{"formula": "CH2NH(ads) → CHNH(ads) + H(ads) on Al-terminated Ni2Al3(10-11)", "xc": "RPBE//rev-vdW-DF2", "remark": "not checked against measurements", "Δ_rE for separately adsorbed species [eV]": 0.11}
{"formula": "step N2H4* → NH2NH* + H* on hfac-precovered Ru(0001) (1.3 hfac/nm²)", "case": "1.59 nm² cell, hfac: hexafluoroacetylacetonate", "xc": "r²SCAN+rVV10//rev-vdW-DF2", "remark": "not checked against measurements", "Δ_rE for separately adsorbed species [eV]": -0.47}
{"formula": "the reaction Cu(hfac)(cod)* → Cu(cod)* + hfac* on Al/Cu-terminated θ-CuAl2(101)", "case": "cod: 1,5-cyclooctadiene, hfac: hexafluoroacetylacetonate", "xc": "rev-vdW-DF2", "remark": "this method puts whole depositions too far uphill; the surface itself rearranges", "Δ_rE for separately adsorbed species [eV]": -0.51}
{"formula": "unpassivated GaN(10-10) surface", "case": "etch step F2(g) → 2 F (each on 1 Ga) (F2 breaking its F-F bond), periodic slab with a lateral area of 0.99 nm²", "xc": "rev-vdW-DF2//r²SCAN+rVV10", "remark": "not checked against measurements", "relative energy of the product (separated reactants = 0) [eV]": -5.18}
{"formula": "AlH2(N(CH3)2)(ads) → AlH2(ads) + N(CH3)2(ads) on RuAl(110) (Al/Ru-terminated)", "xc": "RPBE//rev-vdW-DF2", "remark": "this method puts whole depositions too far uphill", "Δ_rE for separately adsorbed species [eV]": 1.43}
{"formula": "the reaction H2* → 2 H* on Al/Sc-terminated Al3Sc(111) precovered with 6.0 I per nm²", "case": "1.16 nm² cell", "xc": "rev-vdW-DF2", "remark": "not checked against measurements", "Δ_rE for separately adsorbed species [eV]": -0.56}
{"formula": "Br-covered Rh(111) (4.0 Br atoms per nm² on the terrace)", "case": "etch step *RhBr2 + *Br → RhBr3(g) (the Rh is an adatom, and takes Br from the terrace), lateral cell area of 0.99 nm²", "xc": "r²SCAN+rVV10", "remark": "not checked against measurements; r2SCAN+rVV10's magnetism here may be an artefact", "surface reaction energy before product desorption [eV]": -0.01}
{"formula": "Ge(110), with one F on each top Ge atom", "case": "etch step (*Ge)GeF3 + Br2(g) → *GeBr + GeBrF3(g) (Br2 breaking the last Ge-Ge back bond; once the site has reacted with 2 F2), 1.36 nm² cell", "xc": "rev-vdW-DF2//r²SCAN+rVV10", "remark": "not checked against measurements", "net reaction energy including product desorption, relative to the separated reactants [eV]": -2.08}